Relaxed structures from a DFT study of interstitial O at the Lomer edge dislocation in C (Fd-3m)

They can include metastable forms and reference structures, such as a clean host or a free molecule. Learned potentials proposed many of the starting structures, and made any amorphous part.

The defect in the dipole's cell (C560O), relaxed in r2SCAN:
561
Lattice="12.608 -12.6352 -1.2587 12.6073 12.6352 1.2585 0 0 10.0687" pbc="T T T"
C 12.623 -11.261 0.002
C 13.988 -10.376 0.001
C 11.489 -10.316 0.007
C 12.909 -7.662 0.001
C 15.441 -7.691 0.001
C 7.975 -7.567 0
C 10.438 -7.625 0.001
C 11.685 -6.754 0
C 14.184 -6.771 0.001
C 16.741 -6.79 0.001
C 6.721 -6.736 0
C 9.222 -6.738 0
C 5.48 -4.232 0
C 7.96 -4.231 -0.001
C 10.392 -4.132 0
C 12.851 -4.072 0.001
C 15.382 -4.045 0.005
C 17.965 -4.014 0.016
C 20.611 -3.964 -0.011
C 6.72 -3.433 0
C 4.311 -3.305 0
C 9.129 -3.304 0
C 11.547 -3.19 0
C 14.041 -3.152 0.001
C 16.596 -3.107 0.006
C 19.225 -3.059 0.01
C 22.011 -3.061 -0.004
C 5.923 -0.848 -0.001
C 7.52 -0.847 -0.001
C 1 -0.465 0
C 3.503 -0.544 0
C 9.944 -0.544 -0.001
C 12.455 -0.472 0
C 14.984 -0.429 0
C 23.707 -0.397 0.006
C 17.588 -0.338 -0.003
C 21.236 -0.195 0.029
C 19.268 -2.085 1.238
C 20.963 -1.143 1.243
C 12.48 -12.152 1.259
C 14.07 -9.481 1.259
C 11.572 -9.429 1.261
C 12.872 -8.556 1.26
C 15.411 -8.602 1.259
C 10.405 -8.493 1.26
C 6.72 -5.901 1.258
C 9.22 -5.892 1.258
C 11.682 -5.873 1.259
C 14.18 -5.865 1.261
C 16.736 -5.866 1.265
C 19.317 -5.849 1.258
C 5.468 -5.068 1.258
C 7.972 -5.066 1.258
C 10.43 -5.001 1.259
C 12.899 -4.967 1.259
C 15.428 -4.954 1.262
C 18.004 -4.926 1.266
C 6.721 -2.625 1.258
C 4.378 -2.439 1.258
C 9.065 -2.437 1.258
C 11.46 -2.297 1.258
C 13.965 -2.255 1.259
C 16.556 -2.194 1.26
C 22.097 -2.168 1.257
C 5.637 -1.675 1.258
C 7.806 -1.675 1.258
C 3.32 -1.433 1.258
C 10.125 -1.432 1.258
C 12.596 -1.36 1.259
C 15.126 -1.313 1.26
C 23.547 -1.293 1.259
C 17.758 -1.205 1.256
C 5.171 1.19 1.258
C 8.275 1.191 1.258
C 2.542 1.314 1.259
C 10.908 1.312 1.258
C 13.444 1.361 1.258
C 15.922 1.427 1.257
C 22.777 1.471 1.27
C 18.255 1.658 1.252
C 20.434 1.69 1.26
C 6.721 2.075 1.258
C 3.978 2.185 1.258
C 9.466 2.187 1.258
C 12.07 2.256 1.258
C 14.584 2.295 1.258
C 16.991 2.426 1.255
C 21.693 2.456 1.263
C 19.335 2.622 1.256
C 5.421 4.902 1.259
C 8.012 4.908 1.258
C 10.603 4.951 1.258
C 13.143 4.969 1.258
C 15.618 4.998 1.257
C 18.077 5.063 1.258
C 6.714 5.846 1.259
C 9.293 5.86 1.258
C 11.859 5.868 1.257
C 14.366 5.874 1.257
C 16.829 5.891 1.258
C 15.654 8.502 1.258
C 10.636 8.613 1.256
C 13.188 8.567 1.258
C 14.498 9.446 1.258
C 11.996 9.496 1.258
C 12.618 -11.265 2.517
C 13.986 -10.376 2.517
C 11.483 -10.323 2.516
C 12.91 -7.661 2.517
C 15.442 -7.691 2.518
C 7.974 -7.567 2.517
C 10.438 -7.625 2.517
C 11.685 -6.754 2.517
C 14.185 -6.771 2.518
C 16.742 -6.788 2.519
C 6.721 -6.736 2.517
C 9.221 -6.738 2.517
C 5.48 -4.232 2.517
C 7.96 -4.231 2.517
C 10.394 -4.131 2.517
C 12.858 -4.07 2.517
C 15.398 -4.038 2.518
C 17.999 -3.978 2.518
C 20.634 -3.959 2.511
C 6.72 -3.433 2.517
C 4.31 -3.305 2.517
C 9.131 -3.303 2.517
C 11.551 -3.189 2.517
C 14.053 -3.15 2.517
C 16.632 -3.095 2.518
C 22.013 -3.077 2.514
C 19.315 -2.993 2.511
C 5.923 -0.848 2.517
C 7.521 -0.847 2.517
C 0.992 -0.467 2.517
C 3.5 -0.545 2.517
C 9.946 -0.544 2.517
C 12.458 -0.472 2.517
C 14.993 -0.427 2.517
C 23.68 -0.411 2.519
C 17.605 -0.319 2.515
C 21.078 -0.297 2.516
C 5.002 0.312 2.517
C 8.443 0.313 2.517
C 2.399 0.428 2.517
C 11.049 0.427 2.517
C 13.583 0.474 2.517
C 16.101 0.541 2.516
C 22.585 0.569 2.521
C 18.539 0.838 2.514
C 20.146 0.853 2.514
C 6.721 3 2.517
C 4.043 3.09 2.517
C 9.4 3.092 2.517
C 11.985 3.152 2.516
C 14.494 3.189 2.516
C 16.921 3.296 2.515
C 21.75 3.315 2.519
C 19.331 3.431 2.516
C 5.407 3.971 2.517
C 8.032 3.974 2.517
C 10.636 4.038 2.516
C 13.184 4.072 2.516
C 15.655 4.127 2.516
C 18.09 4.227 2.516
C 20.571 4.233 2.517
C 16.828 6.739 2.516
C 9.292 6.791 2.514
C 11.859 6.777 2.515
C 14.366 6.758 2.516
C 15.617 7.631 2.516
C 8.005 7.74 2.513
C 10.602 7.698 2.515
C 13.144 7.67 2.516
C 14.591 10.339 2.517
C 12.087 10.389 2.517
C 13.46 11.281 2.517
C 12.48 -12.152 3.774
C 14.07 -9.482 3.774
C 11.572 -9.429 3.772
C 12.872 -8.557 3.773
C 15.411 -8.603 3.775
C 10.405 -8.493 3.773
C 6.72 -5.901 3.775
C 9.22 -5.892 3.775
C 11.683 -5.872 3.775
C 14.183 -5.863 3.775
C 16.743 -5.857 3.775
C 19.323 -5.844 3.775
C 5.468 -5.068 3.775
C 7.973 -5.066 3.775
C 10.431 -5.001 3.775
C 12.902 -4.966 3.775
C 15.435 -4.949 3.775
C 18.023 -4.908 3.775
C 6.721 -2.625 3.775
C 4.378 -2.439 3.775
C 9.065 -2.437 3.775
C 11.462 -2.296 3.775
C 13.97 -2.254 3.775
C 16.571 -2.189 3.775
C 22.082 -2.175 3.775
C 19.313 -2.07 3.775
C 5.637 -1.675 3.775
C 7.806 -1.674 3.775
C 3.318 -1.433 3.775
C 10.126 -1.432 3.775
C 12.599 -1.359 3.775
C 15.132 -1.311 3.775
C 23.533 -1.298 3.775
C 17.769 -1.195 3.775
C 20.902 -1.176 3.775
C 5.17 1.19 3.775
C 8.275 1.191 3.775
C 2.54 1.313 3.775
C 10.908 1.312 3.775
C 13.444 1.361 3.775
C 15.922 1.429 3.775
C 22.756 1.45 3.775
C 18.251 1.666 3.775
C 20.425 1.678 3.775
C 6.722 2.076 3.775
C 3.977 2.185 3.775
C 9.466 2.188 3.775
C 12.07 2.257 3.775
C 14.583 2.296 3.775
C 16.988 2.43 3.775
C 21.685 2.447 3.775
C 19.333 2.621 3.775
C 5.423 4.904 3.776
C 8.013 4.909 3.775
C 10.603 4.952 3.775
C 13.143 4.969 3.775
C 15.618 4.999 3.775
C 18.076 5.063 3.775
C 6.716 5.849 3.776
C 9.294 5.861 3.775
C 11.86 5.868 3.775
C 14.366 5.874 3.775
C 16.829 5.891 3.775
C 15.654 8.502 3.775
C 10.639 8.609 3.774
C 13.188 8.566 3.775
C 14.497 9.446 3.775
C 11.993 9.492 3.775
C 12.623 -11.262 5.031
C 13.988 -10.376 5.032
C 11.489 -10.316 5.026
C 12.909 -7.662 5.032
C 15.442 -7.691 5.032
C 7.975 -7.567 5.033
C 10.438 -7.625 5.032
C 11.685 -6.754 5.032
C 14.185 -6.772 5.032
C 16.742 -6.789 5.031
C 6.721 -6.736 5.034
C 9.222 -6.738 5.033
C 5.481 -4.232 5.034
C 7.96 -4.231 5.034
C 10.394 -4.131 5.033
C 12.858 -4.07 5.033
C 15.398 -4.038 5.032
C 17.999 -3.978 5.032
C 20.634 -3.959 5.038
C 6.721 -3.433 5.034
C 4.31 -3.305 5.034
C 9.131 -3.304 5.034
C 11.551 -3.189 5.033
C 14.053 -3.15 5.033
C 16.632 -3.095 5.032
C 22.013 -3.077 5.036
C 19.315 -2.993 5.039
C 5.923 -0.848 5.034
C 7.521 -0.847 5.034
C 0.992 -0.467 5.033
C 3.5 -0.545 5.033
C 9.946 -0.544 5.034
C 12.458 -0.472 5.033
C 14.993 -0.427 5.033
C 23.68 -0.412 5.031
C 17.605 -0.319 5.035
C 21.078 -0.297 5.034
C 5.002 0.312 5.034
C 8.443 0.313 5.034
C 2.399 0.428 5.033
C 11.049 0.427 5.034
C 13.583 0.474 5.033
C 16.101 0.541 5.034
C 22.585 0.568 5.029
C 18.539 0.838 5.036
C 20.146 0.852 5.036
C 6.721 3 5.034
C 4.043 3.09 5.034
C 9.4 3.093 5.034
C 11.985 3.152 5.034
C 14.493 3.189 5.034
C 16.921 3.296 5.035
C 21.75 3.315 5.031
C 19.331 3.431 5.034
C 5.408 3.971 5.034
C 8.032 3.975 5.034
C 10.636 4.038 5.034
C 13.184 4.072 5.034
C 15.655 4.127 5.034
C 18.09 4.227 5.034
C 20.571 4.233 5.033
C 16.828 6.739 5.034
C 9.294 6.791 5.034
C 11.86 6.776 5.034
C 14.366 6.758 5.034
C 15.617 7.631 5.034
C 8.01 7.741 5.034
C 10.604 7.696 5.034
C 13.145 7.669 5.034
C 14.588 10.339 5.034
C 12.08 10.387 5.034
C 13.455 11.279 5.034
C 12.488 -12.15 6.29
C 14.071 -9.481 6.291
C 11.573 -9.428 6.29
C 12.872 -8.556 6.291
C 15.411 -8.602 6.291
C 10.407 -8.492 6.291
C 6.721 -5.901 6.292
C 9.22 -5.892 6.292
C 11.681 -5.873 6.291
C 14.18 -5.866 6.29
C 16.736 -5.866 6.285
C 19.317 -5.849 6.291
C 5.468 -5.068 6.292
C 7.972 -5.066 6.292
C 10.43 -5.001 6.292
C 12.899 -4.967 6.291
C 15.428 -4.954 6.288
C 18.004 -4.926 6.284
C 6.721 -2.625 6.292
C 4.378 -2.439 6.292
C 9.065 -2.437 6.292
C 11.46 -2.297 6.292
C 13.965 -2.255 6.291
C 16.556 -2.194 6.29
C 22.097 -2.168 6.293
C 19.268 -2.085 6.312
C 5.637 -1.675 6.292
C 7.806 -1.675 6.292
C 3.32 -1.433 6.292
C 10.125 -1.432 6.292
C 12.596 -1.36 6.291
C 15.126 -1.313 6.29
C 23.547 -1.293 6.291
C 17.758 -1.205 6.293
C 20.963 -1.143 6.307
C 5.171 1.19 6.292
C 8.275 1.191 6.292
C 2.542 1.314 6.292
C 10.908 1.312 6.292
C 13.444 1.361 6.292
C 15.922 1.427 6.293
C 22.777 1.471 6.279
C 18.255 1.658 6.298
C 20.434 1.69 6.29
C 6.722 2.075 6.292
C 3.978 2.185 6.292
C 9.466 2.187 6.292
C 12.07 2.256 6.292
C 14.583 2.296 6.293
C 16.991 2.426 6.295
C 21.693 2.456 6.287
C 19.335 2.622 6.294
C 5.423 4.904 6.291
C 8.013 4.909 6.292
C 10.603 4.952 6.293
C 13.143 4.969 6.293
C 15.618 4.998 6.293
C 18.077 5.063 6.292
C 6.716 5.849 6.292
C 9.294 5.861 6.293
C 11.86 5.868 6.293
C 14.366 5.874 6.293
C 16.829 5.891 6.292
C 15.654 8.502 6.292
C 10.639 8.61 6.293
C 13.188 8.567 6.292
C 14.497 9.446 6.292
C 11.993 9.492 6.292
C 15.441 -7.691 7.55
C 14.184 -6.772 7.55
C 16.741 -6.79 7.549
C 12.851 -4.072 7.549
C 15.382 -4.045 7.545
C 17.965 -4.014 7.534
C 14.041 -3.152 7.549
C 16.596 -3.107 7.544
C 19.225 -3.059 7.54
C 1 -0.465 7.55
C 23.707 -0.397 7.544
C 21.236 -0.195 7.521
C 22.621 0.6 7.526
C 20.187 0.87 7.547
C 21.753 3.318 7.549
C 12.087 10.389 7.55
C 12.626 -11.261 7.551
C 13.989 -10.376 7.551
C 11.49 -10.316 7.551
C 12.909 -7.662 7.55
C 7.976 -7.567 7.551
C 10.438 -7.625 7.551
C 11.685 -6.754 7.55
C 6.721 -6.736 7.551
C 9.222 -6.738 7.551
C 5.481 -4.232 7.551
C 7.96 -4.231 7.551
C 10.392 -4.132 7.55
C 20.611 -3.964 7.561
C 6.72 -3.433 7.551
C 4.311 -3.305 7.551
C 9.129 -3.304 7.551
C 11.547 -3.19 7.55
C 22.011 -3.061 7.554
C 5.923 -0.848 7.551
C 7.52 -0.847 7.551
C 3.503 -0.544 7.551
C 9.944 -0.544 7.551
C 12.455 -0.472 7.55
C 14.984 -0.429 7.55
C 17.588 -0.338 7.553
C 5.003 0.312 7.551
C 8.443 0.313 7.551
C 2.402 0.429 7.55
C 11.048 0.427 7.551
C 13.581 0.473 7.55
C 16.098 0.536 7.551
C 18.552 0.817 7.555
C 6.721 3 7.551
C 4.043 3.09 7.55
C 9.4 3.092 7.551
C 11.985 3.151 7.551
C 14.494 3.188 7.551
C 16.923 3.294 7.552
C 19.333 3.431 7.551
C 5.407 3.97 7.55
C 8.032 3.974 7.551
C 10.636 4.038 7.551
C 13.185 4.071 7.551
C 15.656 4.126 7.552
C 18.091 4.227 7.551
C 20.573 4.234 7.55
C 16.828 6.739 7.551
C 9.292 6.791 7.553
C 11.859 6.777 7.552
C 14.366 6.759 7.551
C 15.617 7.631 7.551
C 8.005 7.74 7.554
C 10.602 7.698 7.552
C 13.144 7.67 7.551
C 14.591 10.339 7.55
C 13.46 11.281 7.55
C 12.488 -12.15 8.812
C 14.071 -9.481 8.81
C 11.573 -9.428 8.812
C 12.872 -8.556 8.81
C 15.411 -8.602 8.81
C 10.407 -8.491 8.811
C 6.72 -5.901 8.809
C 9.22 -5.892 8.81
C 11.681 -5.873 8.81
C 14.179 -5.866 8.809
C 16.734 -5.867 8.809
C 19.314 -5.853 8.809
C 5.468 -5.068 8.809
C 7.972 -5.066 8.809
C 10.43 -5.001 8.81
C 12.898 -4.967 8.809
C 15.426 -4.954 8.809
C 18.002 -4.931 8.809
C 6.721 -2.625 8.809
C 4.379 -2.439 8.809
C 9.063 -2.438 8.809
C 11.454 -2.297 8.809
C 13.943 -2.256 8.809
C 16.472 -2.201 8.809
C 18.999 -2.218 8.809
C 22.141 -2.147 8.809
C 5.637 -1.675 8.809
C 7.806 -1.675 8.809
C 3.321 -1.432 8.809
C 10.123 -1.433 8.809
C 12.589 -1.362 8.809
C 15.098 -1.322 8.809
C 17.637 -1.267 8.809
C 23.568 -1.286 8.809
O 19.796 -1.15 8.809
C 21.159 -0.997 8.809
C 5.171 1.19 8.809
C 8.274 1.191 8.809
C 2.543 1.314 8.809
C 10.908 1.312 8.809
C 13.444 1.36 8.809
C 15.924 1.425 8.809
C 22.78 1.473 8.809
C 18.265 1.652 8.809
C 20.441 1.694 8.809
C 6.721 2.075 8.809
C 3.978 2.185 8.809
C 9.466 2.187 8.809
C 12.07 2.256 8.809
C 14.585 2.294 8.809
C 16.995 2.422 8.809
C 21.698 2.459 8.809
C 19.339 2.622 8.809
C 5.421 4.902 8.809
C 8.012 4.908 8.809
C 10.603 4.951 8.81
C 13.143 4.969 8.81
C 15.618 4.998 8.809
C 18.077 5.063 8.809
C 6.714 5.846 8.809
C 9.293 5.86 8.81
C 11.859 5.868 8.81
C 14.366 5.874 8.809
C 16.829 5.891 8.809
C 15.654 8.502 8.809
C 10.635 8.613 8.811
C 13.188 8.567 8.809
C 14.498 9.446 8.809
C 11.996 9.496 8.81
C 5.003 0.312 10.068
C 8.442 0.313 10.068
C 2.402 0.429 10.069
C 11.048 0.427 10.068
C 13.581 0.473 10.069
C 16.098 0.536 10.068
C 22.622 0.601 10.093
C 18.552 0.817 10.064
C 20.187 0.87 10.072
C 6.721 2.999 10.068
C 4.043 3.089 10.068
C 9.4 3.092 10.068
C 11.985 3.151 10.068
C 14.494 3.188 10.068
C 16.923 3.294 10.066
C 21.753 3.318 10.07
C 19.333 3.431 10.067
C 5.407 3.97 10.068
C 8.031 3.974 10.068
C 10.636 4.038 10.068
C 13.185 4.071 10.068
C 15.656 4.126 10.067
C 18.091 4.227 10.068
C 20.573 4.234 10.068
C 16.828 6.739 10.068
C 9.291 6.789 10.068
C 11.859 6.777 10.068
C 14.366 6.759 10.068
C 15.617 7.631 10.068
C 8.001 7.734 10.068
C 10.601 7.698 10.068
C 13.144 7.67 10.068
C 14.594 10.34 10.068
C 12.1 10.394 10.068
C 13.465 11.282 10.068
